{"compound": "half-Heusler HfPtGe", "space_group": "F-43m", "system": "+2.4% biaxial strain in the (111) plane", "method": "DFT-r2SCAN", "strain energy per atom [meV atom⁻¹]": 19.88, "⟨σ_∥⟩ (tension positive) [GPa]": 6.795}
{"compound": "Al3PBi2", "space_group": "#156", "method": "DFT (LDA)", "average volume per atom [Å^3/atom]": 26.9}
{"compound": "As2SSe2", "space_group": "#166", "method": "DFT-r2SCAN", "remark": "doubtful", "direction-averaged hole mass m_h (harmonic mean) [mₑ]": 1.069}
{"compound": "Rb4HCl2Br", "space_group": "#10", "system": "-0.5% uniaxial deformation along [100]", "method": "evGW@r²SCAN", "calculated direct band gap [eV]": 7.173}
{"compound": "LuZr2N3", "space_group": "#139", "method": "DFT-PBEsol", "E_f [eV atom⁻¹]": -1.95}
{"compound": "HfNb2Mo", "space_group": "#123", "method": "DFT-PBEsol", "average volume per atom [Å^3/atom]": 17.8}
{"compound": "TaNb4", "space_group": "#2", "method": "optB88-vdW", "average DOS within approximately ±0.4 eV of the Fermi level [states/eV per atom]": 1.394}
{"compound": "SrZrAu2", "space_group": "#123", "system": "keeping the SrZrPt2 lattice", "method": "DFT-r2SCAN", "basal-plane ρλ [10⁻¹⁶ Ω m²]": 8.640, "ρ_0 × λ (∥ c) [10⁻¹⁶ Ω m²]": 34.14}